Simulation summary

## In₂Ca₃O₆ [I4/mmm], under 3 GPa pressure
r²SCAN results
theoretical smallest valence-to-conduction band gap at the same k-point: 2.544 eV

## NiCo₄Pt [P3m1]
PBEsol+DMFT results
largest paramagnetic-state d-shell local moment at long times: 1.153 Bohr magnetons
highest instantaneous on-site magnetic moment of the d electrons: 1.734 Bohr magnetons
effective mass enhancement: 2.450